Calculated properties

DFT (r2SCAN) gives NaPb<sub>2</sub>GaO<sub>6</sub> (space group R3) an electron effective mass of 0.26 mₑ.
DFT (r2SCAN) predicts that Sr<sub>3</sub>Ag<sub>2</sub>Fe<sub>2</sub>O<sub>5</sub>Se<sub>2</sub> (space group I4/mmm) has an electron effective mass of 23.00 mₑ.
DFT (r2SCAN) gives BaCa<sub>4</sub>Co<sub>2</sub>N<sub>4</sub> (space group P4/ncc) an electron effective mass of 2.00 mₑ.
r2SCAN+rVV10 predicts that BaZnOTe (space group Cmcm) has an electron effective mass of 0.36 mₑ.
r2SCAN+rVV10 gives C<sub>10</sub>H<sub>10</sub>FN<sub>2</sub>O<sub>2</sub>V (space group C2/c) an electron effective mass of 33.00 mₑ.
r2SCAN+rVV10 predicts that C<sub>36</sub>H<sub>36</sub>N<sub>2</sub>O<sub>3</sub>Zn (space group C2) has an electron effective mass of 26.00 mₑ.
DFT (r2SCAN) predicts that Y2HgOsO8 (space group Cmmm) has an electron effective mass of 1.30 mₑ.
DFT (r2SCAN) gives TlUOsO<sub>6</sub> (space group Imma) an electron effective mass of 4.00 mₑ.
r2SCAN+rVV10 gives Cs2Zn3S4 (space group Ibam) an electron effective mass of 0.37 mₑ.
DFT (r2SCAN) predicts that Li<sub>2</sub>AgCl<sub>3</sub> (space group Fdd2) has an electron effective mass of 0.50 mₑ.
DFT (r2SCAN) predicts that AcSeF (space group P63/mmc) has an electron effective mass of 0.40 mₑ.
r2SCAN+rVV10 gives CsHgAsSe<sub>3</sub> (space group P2<sub>1</sub>/c) an electron effective mass of 0.82 mₑ.
DFT (r2SCAN) gives BaSnNb<sub>2</sub>O<sub>8</sub> (space group C2/m) an electron effective mass of 2.80 mₑ.
r2SCAN+rVV10 predicts that Pb<sub>3</sub>O<sub>2</sub>(TeO<sub>3</sub>) (space group Cmc2<sub>1</sub>) has an electron effective mass of 1.20 mₑ.
DFT (r2SCAN) gives NaBa<sub>4</sub>CuO<sub>4</sub>(CO<sub>3</sub>)<sub>2</sub> (space group I-42m) an electron effective mass of 1.40 mₑ.
r2SCAN+rVV10 gives KCu<sub>2</sub>ICl<sub>2</sub> (space group P2<sub>1</sub>/m) an electron effective mass of 0.43 mₑ.
r2SCAN+rVV10 gives CsNaCdSe<sub>2</sub> (space group I-4m2) an electron effective mass of 0.23 mₑ.
DFT (r2SCAN) gives CaYO2(O2) (space group Cm) an electron effective mass of 3.30 mₑ.
DFT (r2SCAN) gives Ag2Cd(CO3)2 (space group R-3) an electron effective mass of 0.58 mₑ.
r2SCAN+rVV10 gives PdSnS<sub>4</sub> (space group P2/m) an electron effective mass of 0.43 mₑ.
r2SCAN+U gives Mg<sub>6</sub>NiCoO<sub>8</sub> (space group P4/mmm) an electron effective mass of 43.00 mₑ.
DFT (r2SCAN) gives CaAg(SO4)2 (space group P-1) an electron effective mass of 8.20 mₑ.
DFT (r2SCAN) predicts that barium fluorogermanate (space group Fm-3m) has an electron effective mass of 0.65 mₑ.
DFT (r2SCAN) predicts that Ag<sub>8</sub>GeS<sub>6</sub> (space group Pmn2<sub>1</sub>) has an electron effective mass of 0.15 mₑ.
r2SCAN+U gives Ca<sub>2</sub>CoTiO<sub>6</sub> (space group P2<sub>1</sub>/c) an electron effective mass of 2.80 mₑ.
DFT (r2SCAN) predicts that Na<sub>2</sub>LaInF<sub>8</sub> (space group Pmmm) has an electron effective mass of 0.77 mₑ.
r2SCAN+rVV10 gives (O<sub>2</sub>)Bi<sub>2</sub>F<sub>6</sub> (space group Cmce) an electron effective mass of 7.80 mₑ.
r2SCAN+U+rVV10 gives Cs2NaMoBr6 (space group Fm-3m) an electron effective mass of 0.83 mₑ.
r2SCAN+U predicts that AcCrO<sub>3</sub> (space group Pm-3m) has an electron effective mass of 0.85 mₑ.
r2SCAN+rVV10 predicts that NaSr<sub>2</sub>LaS<sub>4</sub> (space group P2/m) has an electron effective mass of 0.53 mₑ.
DFT (r2SCAN) gives La<sub>7</sub>Nb<sub>3</sub>W<sub>4</sub>O<sub>30</sub> (space group P-1) an electron effective mass of 8.10 mₑ.
DFT (r2SCAN) predicts that pyrochlore praseodymium stannate has an electron effective mass of 0.35 mₑ.